r2SCAN meta-GGA gives PdAuSn4 [P21/c] an optical reflectivity R at 450 nm of 69 %, an optical reflectivity R at 550 nm of 70 %, an optical reflectivity R at 633 nm of 70 % and an optical reflectivity R at 650 nm of 69 %.

r2SCAN meta-GGA predicts that aluminum [P4_132] has an optical reflectivity R at 450 nm of 93 %, an optical reflectivity R at 550 nm of 93 %, an optical reflectivity R at 633 nm of 93 % and an optical reflectivity R at 650 nm of 93 %.

r2SCAN meta-GGA predicts that LaPtAl2 [Cmcm] has an optical reflectivity R at 450 nm of 51 %, an optical reflectivity R at 550 nm of 57 %, an optical reflectivity R at 633 nm of 57 % and an optical reflectivity R at 650 nm of 57 %.

r²SCAN+rVV10 predicts that CaLaBi6 [P4/mmm] has an optical reflectivity R at 450 nm of 66 %, an optical reflectivity R at 550 nm of 69 %, an optical reflectivity R at 633 nm of 73 % and an optical reflectivity R at 650 nm of 73 %.

r2SCAN meta-GGA gives Pt2ZrIn [P6_3/mmc] an optical reflectivity R at 450 nm of 49 %, an optical reflectivity R at 550 nm of 45 %, an optical reflectivity R at 633 nm of 35 % and an optical reflectivity R at 650 nm of 35 %.

r2SCAN meta-GGA gives MgPdCuSi [F-43m] an optical reflectivity R at 450 nm of 49 %, an optical reflectivity R at 550 nm of 44 %, an optical reflectivity R at 633 nm of 31 % and an optical reflectivity R at 650 nm of 27 %.

r2SCAN meta-GGA gives Zr12PtIn3 [P4/mmm] an optical reflectivity R at 450 nm of 51 %, an optical reflectivity R at 550 nm of 57 %, an optical reflectivity R at 633 nm of 61 % and an optical reflectivity R at 650 nm of 62 %.

r2SCAN meta-GGA predicts that Mg6RhCu5 [Cmmm] has an optical reflectivity R at 450 nm of 70 %, an optical reflectivity R at 550 nm of 72 %, an optical reflectivity R at 633 nm of 71 % and an optical reflectivity R at 650 nm of 71 %.

r2SCAN meta-GGA predicts that ScAu4Zn6 [P-6m2] has an optical reflectivity R at 450 nm of 70 %, an optical reflectivity R at 550 nm of 72 %, an optical reflectivity R at 633 nm of 74 % and an optical reflectivity R at 650 nm of 74 %.

r2SCAN meta-GGA gives CaYMgIn [F-43m] an optical reflectivity R at 450 nm of 58 %, an optical reflectivity R at 550 nm of 54 %, an optical reflectivity R at 633 nm of 57 % and an optical reflectivity R at 650 nm of 56 %.

r2SCAN meta-GGA predicts that Y2NiPt3Ge4 [P-4m2] has an optical reflectivity R at 450 nm of 43 %, an optical reflectivity R at 550 nm of 45 %, an optical reflectivity R at 633 nm of 58 % and an optical reflectivity R at 650 nm of 58 %.

r2SCAN meta-GGA gives Nb3Ru3Ge2Si [P31m] an optical reflectivity R at 450 nm of 55 %, an optical reflectivity R at 550 nm of 60 %, an optical reflectivity R at 633 nm of 56 % and an optical reflectivity R at 650 nm of 55 %.

r²SCAN+rVV10 predicts that TiSnSe4 [C2/m] has an optical reflectivity R at 450 nm of 31 %, an optical reflectivity R at 550 nm of 29 %, an optical reflectivity R at 633 nm of 37 % and an optical reflectivity R at 650 nm of 37 %.

r2SCAN meta-GGA gives MgHf3Ru4 [P4/mmm] an optical reflectivity R at 450 nm of 45 %, an optical reflectivity R at 550 nm of 47 %, an optical reflectivity R at 633 nm of 50 % and an optical reflectivity R at 650 nm of 49 %.

r2SCAN meta-GGA gives Y4TaN5 [I4] an optical reflectivity R at 450 nm of 13 %, an optical reflectivity R at 550 nm of 7 %, an optical reflectivity R at 633 nm of 38 % and an optical reflectivity R at 650 nm of 47 %.

r2SCAN meta-GGA gives BaCuSn3 [I4mm] an optical reflectivity R at 450 nm of 56 %, an optical reflectivity R at 550 nm of 58 %, an optical reflectivity R at 633 nm of 60 % and an optical reflectivity R at 650 nm of 61 %.